DFT results

| formula | case | functional | remark | result |
|---|---|---|---|---|
| V_O near the a-SiO2/a-InGaZnO4 interface, model 2 | 3.2 Å into the amorphous InGaZnO4 from interface 1, at a site bonded to 2 Ga + 1 Zn | hybrid DFT (HSE06) | one site in one model; a metastable level; the glass itself may hold the carrier; not converged with the cell's size; this method missed its lab check; includes rebonding | optical (vertical) transition level ε_opt(+1→0) with respect to the valence band maximum of amorphous InGaZnO4 3.26 eV; relaxation energy after the vertical transition from charge +1 to 0 1.27 eV; optical (vertical) transition level ε_opt(0→+1) with respect to the valence band maximum of amorphous InGaZnO4 0.65 eV; relaxation energy after the vertical transition from charge 0 to +1 1.34 eV; mass-weighted distortion ΔQ (+1/0) 13.0 amu^½ Å |
| an O vacancy near the interface of amorphous Al2O3 on amorphous InGaZnO4 | 1.2 Å into the amorphous Al2O3 from interface 1, at a site bonded to 2 Al + 1 Ga | hybrid DFT (HSE06) | one site in one model; a metastable level; includes a wider rearrangement of the stack; not converged with the cell's size; this method missed its lab check; includes rebonding | optical (vertical) transition level ε_opt(0→+1) with respect to the valence band maximum of amorphous InGaZnO4 0.68 eV; relaxation energy after the vertical transition from charge 0 to +1 1.69 eV; mass-weighted distortion ΔQ (+1/0) 4.3 amu^½ Å |